Computed values

When LiAgCu2Br4 (I-42m, #121) is calculated with r²SCAN+rVV10, the m_e* (DOS) is 0.27 m0, the conduction-band effective DOS at room temperature is 3.6e+18 cm^-3, the gap to the next-higher conduction band is 2.17 eV, the hole eff. mass is 2.1 m0, the valence band DOS mass is 4.4 m0 and the effective density of states in the valence band at room temperature is 2.3e+20 cm^-3. When C6H4Cl2CuN2 (P21/c, #14) is calculated with r²SCAN+rVV10, the μ_0M is 0.060 T. When C9H16B9CoP2 (P-1, #2) is calculated with r²SCAN+rVV10, the volume is 10 Å^3/atom. We ran r2SCAN meta-GGA on Sc4Ru3Ag (P4/mmm, #123) and found that its C_abs/V of a small sphere in water (400–700 nm) is 16 μm²/μm³ and its C_abs/V of a small sphere in water (700–1350 nm) is 6.1 μm²/μm³. We ran r2SCAN meta-GGA on NaRuP2O7 (C2, #5) and found that its energy above hull (E_hull) is 35 meV per atom, its cohesive energy (E_coh) is 5.12 eV per atom and its crystallographic density D_x is 4.02 g/cm3. When NiAu5Zn6 (Immm, #71) is calculated with r2SCAN meta-GGA, the position of the reflectivity dip is 530 nm and the reflectance R(λ_dip) is 58 %. When Sr6GaN5 (P63/mcm, #193) is calculated with r2SCAN meta-GGA, the mean net atomic charge of Sr from Bader analysis is 1.41 e, the mean net atomic charge of Ga from Bader analysis is 1.14 e and the mean net atomic charge of N from Bader analysis is -1.92 e. When CsCaYBr6 (P-31c, #163) is calculated with r²SCAN+rVV10, the C11 is 26.5 GPa, the C12 is 15.6 GPa, the C13 is 9.9 GPa, the C33 is 7.5 GPa, the C44 is 6.5 GPa and the C15 is 3.7 GPa. When Ti4GeAsN2 (P-6m2) is calculated with r2SCAN meta-GGA, the Re ε_r at 633 nm wavelength is 0.97 and the optical dielectric constant (imaginary part, 633 nm) is 24. When Ag7ZnF12 (R-3, #148) is calculated with r2SCAN meta-GGA, the C11 is 35.9 GPa, the C12 is 17.3 GPa, the C13 is 16.1 GPa, the C33 is 30.0 GPa, the C44 is 6.6 GPa and the C14 is 0.9 GPa. When UCoGe (Pnma) is calculated with r2SCAN meta-GGA, the ΔH_f is -0.4 eV per atom. When Y2IrCu3Ga4 (P-4m2, #115) is calculated with r2SCAN meta-GGA, the mean net atomic charge of Y from Bader analysis is 1.75 e, the mean net atomic charge of Ir from Bader analysis is -1.31 e, the mean net atomic charge of Cu from Bader analysis is -0.57 e and the mean net atomic charge of Ga from Bader analysis is -0.12 e. We ran r²SCAN+U on KCoF6 (R-3m, #166) and found that its net magnetization is 0.0 μ_B/atom. We ran r2SCAN meta-GGA on MnScGaS4 (Pnma, #62) and found that its hole effective mass along [010] is 0.82 m0, its hole effective mass along c is 5.0 m0 and its hole effective mass along [100] is 5.6 m0. We ran HSE06 hybrid DFT on Sm6WO12 (R-3) (remark: 4f levels left out) and found that its calculated energy band gap is 4.4 eV. When Ti2IrIn (P4/mmm, #123) is calculated with r2SCAN meta-GGA, the reflectance at a wavelength of 450 nm is 49 %, the reflectance at a wavelength of 550 nm is 51 %, the reflectance at a wavelength of 633 nm is 58 % and the reflectance at a wavelength of 650 nm is 59 %. When YbHgF4 (P4/mmm) is calculated with r2SCAN meta-GGA, the interband part of Im ε(ω) at a photon energy of 0.5 eV is 0.14, the interband part of Im ε(ω) at a photon energy of 0.75 eV is 0.01, the interband part of Im ε(ω) at a photon energy of 1 eV is 0.43, the interband part of Im ε(ω) at a photon energy of 1.25 eV is 0.42, the interband part of Im ε(ω) at a photon energy of 1.5 eV is 0.25 and the interband part of Im ε(ω) at a photon energy of 2 eV is 0.59. When RbBaAg2Te4 (I4mm, #107) is calculated with r²SCAN+rVV10, the interband part of Im ε(ω) at a photon energy of 3 eV is 2.8 and the interband part of Im ε(ω) at a photon energy of 5 eV is 8.0. We ran r²SCAN shifted to the HSE06 gap on LiErSe2 (R-3m) (remark: 4f levels left out) and found that its calculated onset energy in excess of the band gap E_g is 1.30 eV, its E_onset (direct absorption, α = 10/μm) is 3.74 eV, its direct absorption coefficient at 589 nm is 0.00 per μm and its limiting efficiency of a 0.5-micrometre-thick solar cell based on the direct absorption spectrum is 0.3 %. We ran r2SCAN meta-GGA on Sc2TiN3 (I4/mmm, #139) (remark: metallic, and in good metals electrons carry most of the heat) and found that its κ_e (Wiedemann–Franz, 300 K) is 40 W/m-K, its Pugh's ratio B/G is 1.28, its longitudinal sound velocity is 10.1 km s⁻¹, its transverse sound velocity is 6.27 km s⁻¹, its mean acoustic wave velocity is 6.92 km s⁻¹, its characteristic Debye temperature Θ is 936 K and its κ_min is 2.6 W/m-K. When Na2LiVO4 (Pmn21, #31) is calculated with r²SCAN + spin-orbit coupling, the spin splitting of the valence band is 0.00 meV and the energy separation of the spin-split conduction bands is 0.00 meV. We ran r²SCAN + spin-orbit coupling on Cs2KBO3 (C2) and found that its r2SCAN-calculated gap including spin-orbit effects is 3.11 eV. We ran HSE06 hybrid DFT on FeInGaO4 (Imma) and found that its calculated smallest direct gap is 1.24 eV. We ran r2SCAN meta-GGA on ScNi4Ga (Cmmm) and found that its calculated energy band gap is 0.0 eV.